Simulation summary

## RuPtNiAl₃ in No. 99, Pb replacing Pt, site fraction 1/4
PET-OMat-S (machine-learned potential) results
substitution energy: 4.49 eV

## L12 Pt3Sn in Pm-3m, W substituting for Sn, 1 in 8
mBEEF results
remark: doubtful: it includes the strain energy of another functional's geometry
substitution energy: 1.09 eV

## Heusler TaCo₂Al, Mn replacing Ta, site fraction 1/8
r²SCAN results
substitution energy: 0.47 eV

## Sc₆ZrS₈ in No. 225, Se replacing S (6-fold site), site fraction 1/32
r2SCAN+D3(BJ)+SOC results
remark: doubtful
substitution energy: 0.88 eV

## Ti₃Mo₂Ni in No. 123, Hf replacing Mo, site fraction 1/8
HSE results
remark: doubtful: it includes the strain energy of another functional's geometry
substitution energy: 0.51 eV

## MgAuAg₃ in No. 15, Cu replacing Mg, site fraction 1/6
HSE results
remark: doubtful: it includes the strain energy of another functional's geometry
substitution energy: 1.14 eV

## Co3B2O6 in Pnnm, Al substituting for Co (site 1 of 2), 1 in 12
SOGGA11 results
remark: not the ground state; doubtful: it includes the strain energy of another functional's geometry
substitution energy: -4.49 eV

## RhSn₂ in No. 140, Nb replacing Rh, site fraction 1/8
HSE results
substitution energy: 1.63 eV

## Zr₄AuGe in No. 124, Si replacing Ge, site fraction 1/4
GGA-PBEsol results
substitution energy: -0.12 eV

## La₂AgBi in No. 123, Cu replacing Ag, site fraction 1/8
MACE-MPA-0 (machine-learned potential) results
substitution energy: 0.47 eV

## Pd₂In₃ in No. 164, Sb replacing In (11-fold site), site fraction 1/18
LDA results
remark: doubtful: it includes the strain energy of another functional's geometry
substitution energy: 0.34 eV

## SrLaNiO₄ in No. 63, Ti replacing La, site fraction 1/4
HSE results
remark: doubtful
substitution energy: -2.53 eV